First-principles data

1. the reaction SiH3Cl* → SiH3* + Cl* on Si-terminated MnP-type RhSi(011) (axes b < a < c) precovered with 12.6 Si per nm², 1.58 nm² cell: harmonic transition-state theory on r2SCAN+rVV10//rev-vdW-DF2 (remark: the same calculation in rev-vdW-DF2 missed its lab check on clean surfaces' barriers; the surface itself rearranges; the search may have missed a lower arrangement of the layer) log10 of the backward rate constant in s⁻¹ (300 °C, per site at unit coverages) -0.2
2. Nb 3-atom cluster supported on TiN(111) with a complete O layer occupying the next layer of N sites, lowest flat-lying form: r2SCAN+rVV10 (remark: an idealized termination) shortest Nb-Nb distance within the cluster 2.69 Å, shortest distance to a surface O atom 2.04 Å, net Bader charge on the cluster 2.99 e, net Hirshfeld spin moment on the cluster 0.0 μB, adhesion energy against the free cluster frozen in this shape (positive if bound) 8.57 eV
3. corundum (alumina), nearest-neighbor F$_\text{O}$–Hf$_\text{Al}$ pair, charge +1, spin 1/2, about C1 symmetry, nucleus: F with 2 Al at 1.77 to 1.96 Å and 1 Hf at 2.10 Å, part of the defect, 2.1 Å from the atom with the most spin: PBEsol on HSE06 geometries net spin on the atom (in its Voronoi cell) 0.103 electrons
4. adsorbate-free Cu(110), band of the antisymmetric Si-C stretch of CH3 bonded to Si (mixed with the rock of CH3 bonded to Si; one mode per cell) at the reacting site after the step SiMe3(NMe2) → SiMe3* + NMe2*, 1.1 nm² cell: r2SCAN+rVV10 (remark: the product may have lower forms) mean length of the stretching bonds 1.891 Å, Cartesian force constant between the bond's two atoms (along the bond) 12.6 eV/Å², share of the named motion in the band 50 %